Within r2SCAN on r2SCAN+rVV10 geometries, a surface Al atom (bonded to 6 O; 0.7 Å below the adsorbate-free surface's top heavy atom) beside reacted SF4 (split into F3S (on O) and F (on Al)) on pristine α-Al2O3(0001) (coverage 0.73 per nm²) (remark: other products may be lower) is found to have an Al Bader charge (ground state) of 2.48 e and an atoms-in-molecules (AIM) charge on Al with the core vacancy present and its charge counted of 2.91 e.